Calculated properties

compound & symmetry & system & functional & remark & result \\
\hline
TeAsCl & P3m1 & - & GLLB-SC & - & hole mass (harmonic mean over directions) 0.823 m_e \\
Hf5SSe9 & Cm & 2D sheet, 1 layer & rev-vdW-DF2 & - & hole mass (harmonic mean over directions) 0.181 m_e \\
MgAg2SiS4 & I-42m & - & optB88-vdW & - & hole mass (harmonic mean over directions) 1.079 m_e \\
BaNb2O6 & Pbam & - & DFT-r2SCAN & doubtful & hole mass (harmonic mean over directions) 1.875 m_e \\
CsKAl2Te4 & C2 & - & DFT-PBEsol & - & hole mass (harmonic mean over directions) 0.676 m_e; shear modulus (Hill average) 5.43 GPa; Young's modulus (Hill average) 14.22 GPa; highest zone-centre vibration of the computed cell 352.3 cm⁻¹; Poisson's ratio (Hill average) 0.309; longitudinal speed of sound in a polycrystal 2.207 km/s \\
Ag3Cd2HgP3S12 & C2 & - & DFT-PBEsol & - & hole mass (harmonic mean over directions) 0.725 m_e; energy of mixing from AgHgPS4 and AgCdPS4 in the I-4 structure -0.077 meV/atom \\
As2OS2 & C2/m & - & rev-vdW-DF2 & doubtful & hole mass (harmonic mean over directions) 0.976 m_e \\
anti-K2NiF4-type Ca4Bi2O & - & - & EV93 & - & hole mass (harmonic mean over directions) 0.204 m_e \\
GaAl4N2P3 & I-4m2 & - & DFT-r2SCAN & doubtful: the gap is so narrow that the bands may be inverted & hole mass (harmonic mean over directions) 0.318 m_e \\
SrGaTaO5 & C2/c & - & DFT-PBEsol & - & hole mass (harmonic mean over directions) 2.490 m_e; shear modulus (Hill average) 49.63 GPa; Young's modulus (Hill average) 129.8 GPa; Poisson's ratio (Hill average) 0.307; longitudinal speed of sound in a polycrystal 5.282 km/s \\
wurtzite-stannite Ag2HgGeS4 & - & - & MS0 & - & hole mass (harmonic mean over directions) 0.360 m_e; median energy of the optical transitions 5.026 eV \\
Cd3HgSe4 & Amm2 & - & DFT-HSE06 & - & hole mass (harmonic mean over directions) 0.196 m_e \\
Hf2FePdSb2 & I-42d & - & DFT-r2SCAN & doubtful & hole mass (harmonic mean over directions) 0.464 m_e \\
BeZnGe2As4 & I-4 & - & WC & - & hole mass (harmonic mean over directions) 0.120 m_e \\
Cd4Se2STe & Cm & - & DFT-r2SCAN & - & hole mass (harmonic mean over directions) 0.284 m_e; energy of mixing from Cd4Se3Te and Cd4S3Te in the Cm structure 3.507 meV/atom \\
rhombohedral CrCl3 & R-3 & 2D sheet, 2 layers & DFT-r2SCAN & - & hole mass (harmonic mean over directions) 2.588 m_e; largest spin moment on one atom 2.957 μB \\